Computed values

## substitutional Zn on an Al site near the amorphous Al₂O₃/amorphous In₃GaZn₂O₈ interface, 1.3 Å into the amorphous Al2O3 from interface 1, at a site bonded to 4 O
DFT (r2SCAN) results
remark: one site in one model; a metastable level in HSE06; the glass itself may hold the carrier; the same calculation in HSE06 missed its lab check
defect level (0/-1) above EV of a-In₃GaZn₂O₈: 0.30 eV